[r2SCAN] half-Heusler YPdSb (F-43m), at 300 K: frequency below which heat is carried in 100 nm grains (50%) = 80 cm-1, frequency below which heat is carried in 100 nm grains (90%) = 130 cm-1
[r2SCAN] NaEr(PO4)F (C2/m), 300 K: frequency below which heat is carried in 100 nm grains (50%) = 66 cm-1, frequency below which heat is carried in 100 nm grains (90%) = 266 cm-1
[r2SCAN] CoGa3 (P42/mnm), 600 K: frequency below which heat is carried in 100 nm grains (50%) = 67 cm-1, frequency below which heat is carried in 100 nm grains (90%) = 250 cm-1
[r2SCAN+rVV10] Fe2TaTe3 (P21/m), 600 K: frequency below which heat is carried in 100 nm grains (50%) = 35 cm-1, frequency below which heat is carried in 100 nm grains (90%) = 74 cm-1
[r2SCAN] BaNb8O14 (Pbam), at 300 K: frequency below which heat is carried in 100 nm grains (50%) = 77 cm-1, frequency below which heat is carried in 100 nm grains (90%) = 222 cm-1
[r2SCAN] stannite-type Cu2ZnSiSe4, 600 K: frequency below which heat is carried in 100 nm grains (50%) = 41 cm-1, frequency below which heat is carried in 100 nm grains (90%) = 91 cm-1
[r2SCAN] MgZnHfO4 (Imma), at 300 K: frequency below which heat is carried in 100 nm grains (50%) = 80 cm-1, frequency below which heat is carried in 100 nm grains (90%) = 233 cm-1
[r2SCAN+U] MnAl2TiO6 (R3), at 600 K: frequency below which heat is carried in 100 nm grains (50%) = 104 cm-1, frequency below which heat is carried in 100 nm grains (90%) = 347 cm-1
[r2SCAN] CuFeCr4Se4S4 (F-43m), at 600 K: frequency below which heat is carried in 100 nm grains (50%) = 59 cm-1, frequency below which heat is carried in 100 nm grains (90%) = 117 cm-1
[r2SCAN] CrN2 (P-6m2), 600 K: frequency below which heat is carried in 100 nm grains (50%) = 285 cm-1, frequency below which heat is carried in 100 nm grains (90%) = 532 cm-1
[r2SCAN] double perovskite Sr2EuRuO6, 300 K: frequency below which heat is carried in 100 nm grains (50%) = 66 cm-1, frequency below which heat is carried in 100 nm grains (90%) = 174 cm-1
[r2SCAN] barite (BaSO4), 300 K: frequency below which heat is carried in 100 nm grains (50%) = 47 cm-1, frequency below which heat is carried in 100 nm grains (90%) = 175 cm-1
[r2SCAN+rVV10] Sr6Sb2AsP (P21/c), 300 K: frequency below which heat is carried in 100 nm grains (50%) = 65 cm-1, frequency below which heat is carried in 100 nm grains (90%) = 152 cm-1
[r2SCAN+U] Li3MnO4 (Pmn21), at 300 K: frequency below which heat is carried in 100 nm grains (50%) = 108 cm-1, frequency below which heat is carried in 100 nm grains (90%) = 282 cm-1
[r2SCAN+rVV10] Ca2LaInTe4 (P2/m), 300 K: frequency below which heat is carried in 100 nm grains (50%) = 45 cm-1, frequency below which heat is carried in 100 nm grains (90%) = 88 cm-1
[r2SCAN+U] Ca2MnSbO6 (P21/m), at 600 K: frequency below which heat is carried in 100 nm grains (50%) = 84 cm-1, frequency below which heat is carried in 100 nm grains (90%) = 403 cm-1
[r2SCAN+rVV10] PtP2O6F2 (P-3), 300 K: frequency below which heat is carried in 100 nm grains (50%) = 65 cm-1, frequency below which heat is carried in 100 nm grains (90%) = 169 cm-1
[r2SCAN+rVV10] HfSnS3 (Pnma), 600 K: frequency below which heat is carried in 100 nm grains (50%) = 57 cm-1, frequency below which heat is carried in 100 nm grains (90%) = 122 cm-1
[r2SCAN] ScAlCO (P63mc), 600 K: frequency below which heat is carried in 100 nm grains (50%) = 173 cm-1, frequency below which heat is carried in 100 nm grains (90%) = 365 cm-1
[r2SCAN] CaSiTeO6 (P312), 300 K: frequency below which heat is carried in 100 nm grains (50%) = 113 cm-1, frequency below which heat is carried in 100 nm grains (90%) = 245 cm-1
[r2SCAN+rVV10] Ba5CrN5 (C2/m), at 600 K: frequency below which heat is carried in 100 nm grains (50%) = 34 cm-1, frequency below which heat is carried in 100 nm grains (90%) = 107 cm-1
[r2SCAN] Ba7Pd(BO3)6 (R-3), 600 K: frequency below which heat is carried in 100 nm grains (50%) = 41 cm-1, frequency below which heat is carried in 100 nm grains (90%) = 122 cm-1
[r2SCAN] TlYbS2 (R-3m), 300 K: frequency below which heat is carried in 100 nm grains (50%) = 68 cm-1, frequency below which heat is carried in 100 nm grains (90%) = 191 cm-1
[r2SCAN+U] K2NiO2 (I4/mmm), at 300 K: frequency below which heat is carried in 100 nm grains (50%) = 75 cm-1, frequency below which heat is carried in 100 nm grains (90%) = 129 cm-1
[r2SCAN] RbSmP4O12 (C2/c), 300 K: frequency below which heat is carried in 100 nm grains (50%) = 56 cm-1, frequency below which heat is carried in 100 nm grains (90%) = 398 cm-1
[r2SCAN] Ca2(CN2)F2 (P-3m1), 300 K: frequency below which heat is carried in 100 nm grains (50%) = 129 cm-1, frequency below which heat is carried in 100 nm grains (90%) = 245 cm-1
[r2SCAN] MgSeO4 (Cmcm), at 600 K: frequency below which heat is carried in 100 nm grains (50%) = 102 cm-1, frequency below which heat is carried in 100 nm grains (90%) = 259 cm-1
[r2SCAN+rVV10] Sn3IrS8 (C2/m), 300 K: frequency below which heat is carried in 100 nm grains (50%) = 65 cm-1, frequency below which heat is carried in 100 nm grains (90%) = 117 cm-1
[r2SCAN] LiSmEu2O4 (Pnma), 600 K: frequency below which heat is carried in 100 nm grains (50%) = 56 cm-1, frequency below which heat is carried in 100 nm grains (90%) = 166 cm-1
[r2SCAN+rVV10] trigonal Se (P3121), 300 K: frequency below which heat is carried in 100 nm grains (50%) = 45 cm-1, frequency below which heat is carried in 100 nm grains (90%) = 123 cm-1
[r2SCAN+rVV10] Tl2TeS3 (Pnma), 300 K: frequency below which heat is carried in 100 nm grains (50%) = 23 cm-1, frequency below which heat is carried in 100 nm grains (90%) = 85 cm-1
[r2SCAN] Sr2Sn (Pnma), 300 K: frequency below which heat is carried in 100 nm grains (50%) = 41 cm-1, frequency below which heat is carried in 100 nm grains (90%) = 94 cm-1